Computed values

crystal, space group, system, functional, remark, result
barium silicide, "R-3m, No. 166", "La atom occupying a Ba lattice site (La_{Ba}), 1 in every 8 substituted", PBEsol+D3(BJ), doubtful: it includes the strain energy of another functional's geometry, substitution energy E_sub -0.4 eV
Co-Ni-Cu compound Co4NiCu, "P3m1, No. 156", "(11-20) surface plane, 4.9 Å thick layer", SOGGA, -, work function Φ 4.5 eV
molybdenum digermanide, "P6222, No. 180", -, PET-OMat-S (machine-learned potential), -, ΔEf -0.1 eV atom⁻¹
magnesium cadmium nitride Mg2CdN2, "I4/mmm, No. 139", "(110) surface plane, 6.6 Å thick layer", HSE03, doubtful: this k-mesh is coarse for a metal, E_vac − E_CBM 3.4 eV